Within r²SCAN, from the Fermi surface, SnRh (P2_13) is found to have a mean plasma frequency of 1.88 eV.

Ga26Na8N25 (P3m1) was studied in r²SCAN, from the Fermi surface, where its mean plasma frequency equals 2.43 eV.